gas-phase ion-pair formation e⁻ + SiH(OMe)3 → Si(OMe)3⁺ + H⁻ + e⁻ by PBE0-D3(BJ)//ωB97X-D3(BJ) (remark: not checked against measurements) -> thermodynamic threshold (T = 0 K) 9.50 eV
the reaction Mo(EtCp)* + H* → Mo* + EtCpH* on Mo(110), EtCpH: 1-ethylcyclopentadiene by harmonic transition-state theory on optB88-vdW//rev-vdW-DF2 (remark: the same calculation in rev-vdW-DF2 missed its lab check on barriers; the saddle is only one stage's, and another may be higher; DFT didn't follow the whole path) -> log10(kf/s⁻¹) at 200 °C, per site at unit coverages -6.8, log10(kf/s⁻¹) at 300 °C, per site at unit coverages -3.4, log10(kf/s⁻¹) at 400 °C, per site at unit coverages -0.9, log₁₀(k_−1/s⁻¹), reverse step, per site with θ = 1 for each reacting adsorbate, T = 300 °C 3.2
ordered Ge0.25Si0.75 in P-4m2, tetragonal, Rh_{Ge}, an ordered alloy by r2SCAN -> minimum Rh–Si interatomic distance in charge state +1 2.32 angstrom, displacement of Rh from the lattice site in charge state +1 0.06 angstrom, minimum Rh–Si interatomic distance in charge state 0 2.31 angstrom, displacement of Rh from the lattice site in charge state 0 0.07 angstrom, minimum Rh–Si interatomic distance in charge state -1 2.29 angstrom, displacement of Rh from the lattice site in charge state -1 0.07 angstrom
wurtzite Al0.75Sc0.25N with 2.08% of the anions replaced by P, stress-free, one quasi-random Al36Sc12PN47 cell by PBEsol (remark: not checked against measurements) -> unit-cell dimension a 3.245 angstrom, lattice constant c 4.997 angstrom
the reaction Al(acac)I* → Al(acac)* + I* on Al/Ni-terminated NiAl(110), acac: acetylacetonate by harmonic transition-state theory on RPBE//rev-vdW-DF2 (remark: the saddle has no imaginary mode on a rigid slab; an earlier saddle may be higher) -> 200 °C forward rate constant, log10(k/s⁻¹) 11.5, 300 °C forward rate constant, log10(k/s⁻¹) 11.7, 400 °C forward rate constant, log10(k/s⁻¹) 11.8, log₁₀(k_−1/s⁻¹), reverse step, per site with θ = 1 for each reacting adsorbate, T = 300 °C 11.2
InGaZnO4 with an amorphous structure, 11 non-hydroxyl O atoms (those within 4 Å of the defect) at interstitial H (charge -1; as a hydroxyl; nearest metals Zn at 2.2 Å, Zn at 2.4 Å, In at 2.8 Å, Ga at 2.9 Å and Zn at 3.1 Å) by r2SCAN (remark: not checked against measurements; a learned potential made the glass; metals trap two of the electrons, and in HSE06 such forms are almost never as stable as charge +1; includes a lasting rearrangement of the glass; without the cell's charged background, about 0.2 eV higher per unit of positive charge) -> mean O 1s ΔBE (initial state, same atoms, defective minus defect-free) -0.09 eV
interstitial O in non-crystalline In-Zn oxide of metal ratio In:Zn = 5:1, at a site where it rests at charge 0 as a peroxide ion, with O bonded to In at 2.31 Å, In at 2.36 Å, In at 2.42 Å, and O bonded to Zn at 2.06 Å, In at 2.20 Å, In at 2.39 Å, Fermi level at the conduction band minimum, against ½O2 by r2SCAN (remark: a learned potential made the glass; not checked against measurements, and a related check on crystals missed; a single hole may be bound too weakly; one site in one model; a lower form of another sort isn't counted) -> energy required to form the defect in charge state -1 0.54 eV
gas-phase dissociation GeCl2(py) → GeCl(py) + Cl, py: pyridine by ωB97M-V//ωB97X-D3(BJ) (remark: not checked against measurements) -> energy required to break the bond at T = 0 K 4.11 eV
Cs + Lu system (two neutral atoms in free space), lowest electronic state found, the interaction energy over the bare nuclei's repulsion by scalar-relativistic r2SCAN (remark: not checked against measurements) -> screening function at an interatomic distance of 0.4 Å 0.0596, screening function at an interatomic distance of 0.45 Å 0.0461, screening function at an interatomic distance of 0.5 Å 0.0364, screening function at an interatomic distance of 0.6 Å 0.0238, screening function at an interatomic distance of 0.7 Å 0.0158, screening function at an interatomic distance of 0.8 Å 0.0107
gas-phase protolysis MoOCl4 + (CH3)3CNH2 → MoO((CH3)3CNH)Cl3 + HCl by ωB97X-D3(BJ) -> reaction entropy change ΔS at 298 K and a pressure of 1 bar -30.4 J/(mol K), change in zero-point energy on reaction -11.0 kJ mol⁻¹
In2O3 with an amorphous structure, O atom (bonded to 4 In at 2.08 to 2.54 Å), defect-free, quenched sample 2 by LAK on r2SCAN geometries (remark: such values missed their lab check; a learned potential made the glass) -> electric quadrupole coupling constant C_Q of the O-17 nucleus -2.50 MHz
the aqueous cleavage of the Si-N bond of SiF3-NHSiH3 (a cluster model of silicon nitride) by acid hydrolysis with H3O⁺, 3 further explicit waters, etchant at 1 mol/L, associative path by ωB97M-V/SMD//B3LYP-D4 (remark: this method missed its lab check; the change with temperature is unreliable; probably too high, as the hydronium must stay beside the bond; ωB97M-V's Si-N barriers are far below those from measured etch rates) -> ΔG‡(80 °C, largest rise from reactants or any earlier minimum) 64.6 kJ mol⁻¹, log10 of the pseudo-first-order Eyring rate constant per bond in s⁻¹ at 80 °C and 1 mol/L etchant 3.3, ΔG‡(160 °C, largest rise from reactants or any earlier minimum) 81.3 kJ mol⁻¹, log10 of the pseudo-first-order Eyring rate constant per bond in s⁻¹ at 160 °C and 1 mol/L etchant 3.1